When the indium rhenium oxide In6ReO12 (R-3, #148) is calculated with DFT-PBEsol, the density of states within about 0.4 eV of the Fermi level is 0.248 states/eV per atom, the spin polarisation near the Fermi level is 46.63 % and the largest spin moment on one atom is 0.462 μB.

When HfPt9Zn2 (P4/mmm) is calculated with HISS, the density of states within about 0.4 eV of the Fermi level is 0.492 states/eV per atom.

We ran DFT-HSE06 on tantalum incorporated on the niobium sublattice in intermetallic Ti2NbRu6Al3 (P-3m1, #164) (1 in 4) and found that its density of states within about 0.4 eV of the Fermi level is 0.545 states/eV per atom.

When neutral tungsten on the titanium site (site 2 of 4) in tungsten titanium chromium carbide WTi8CrC10 (C2/m, #12) (40-atom cell) is calculated with DFT-PBEsol (remark: doubtful), the density of states within about 0.4 eV of the Fermi level is 0.298 states/eV per atom, the net spin moment of the cell is 0.090 μB and the largest spin moment on one atom is 1.222 μB.

We ran DFT-PBEsol on a neutral Ti-on-Au antisite in Ti6PtAu (Pm-3) (32-atom cell) and found that its density of states within about 0.4 eV of the Fermi level is 1.276 states/eV per atom.

We ran rVV10 on lead incorporated on the titanium sublattice (site 4 of 4) in hafnium titanium niobium nitride HfTi4NbN6 (Pm, #6) (1 in 8) and found that its density of states within about 0.4 eV of the Fermi level is 0.382 states/eV per atom.

When carbon incorporated on the boron sublattice (9-fold site) in zirconium niobium boride ZrNbB2 (C2, #5) (1 in 14) is calculated with DFT-PBEsol, the density of states within about 0.4 eV of the Fermi level is 0.386 states/eV per atom.

We ran r2SCAN+rVV10 on a neutral nickel monovacancy in intermetallic LaScNi4 (F-43m, #216) (24-atom cell) and found that its density of states within about 0.4 eV of the Fermi level is 0.695 states/eV per atom.

We ran SCAN+rVV10 on a neutral interstitial carbon atom in intermetallic Ti6GaSn2 (P31m, #157) (27-atom cell) and found that its density of states within about 0.4 eV of the Fermi level is 0.838 states/eV per atom.

We ran OFR2 on iron incorporated on the molybdenum sublattice in zirconium tungsten molybdenum sulfide ZrWMo2S8 (P-6m2, #187) (1 in 6) and found that its density of states within about 0.4 eV of the Fermi level is 0.247 states/eV per atom, its spin polarisation near the Fermi level is 28.48 %, its net spin moment of the cell is 1.936 μB and its largest spin moment on one atom is 1.315 μB.

When intermetallic La2PtPd5 (Pbam, #55) is calculated with DFT-HSE06, the density of states within about 0.4 eV of the Fermi level is 0.211 states/eV per atom.

When yttrium incorporated on the indium sublattice in D019 Ti3In (1 in 6) is calculated with DFT-r2SCAN, the density of states within about 0.4 eV of the Fermi level is 1.135 states/eV per atom.